Calculated properties

Compound & Space group & System & Functional & Remark & Total (electronic + ionic) dielectric constant & lab value \\
\hline
TiCs₂Cl₆ & Fm-3m, #225 & - & r2SCAN+D3(BJ) & - & 5.9 & - \\
Mg2Zn2SeTe3 & P-4m2 & +2.25% shear strain between [100] and [001] & DFT-PBEsol & - & 9.7 & - \\
Y2C3N6 & C2/m & +1.2% biaxial strain in the (001) plane & DFT-r2SCAN & - & 10.9 & - \\
AlGaHgS₃Se & P1, #1 & -3% (010) biaxial strain, out-of-plane dimension fixed & DFT-r2SCAN & - & 10.5 & - \\
wurtzite MgSe & P6₃mc, #186 & - & DFT-r2SCAN & - & 6.7 & - \\
Ba₄N₂HI & R-3m, #166 & - & DFT-r2SCAN & - & 56.1 & - \\
rhombohedral AlF₃ & - & - & DFT-r2SCAN & - & 4.8 & static permittivity 6 \\
SnZnLiNaSe₄ & Pc, #7 & at the lattice parameters of NaLiZnGeSe₄ & DFT-r2SCAN & - & 7.6 & - \\
HfBa₂S₄ & I4/mmm, #139 & - & DFT-PBEsol & doubtful & 42.3 & - \\
TlCa₂IO₆ & R3, #146 & - & DFT-r2SCAN & - & 11.1 & - \\
Cd₂PbRb₂Se₄ & C2/m, #12 & under uniaxial strain of +3% in the [010] direction & DFT-PBEsol & - & 23.4 & - \\
wurtz-stannite CdCu₂SiS₄ & - & pressure: 10 GPa & DFT-r2SCAN & - & 8.9 & - \\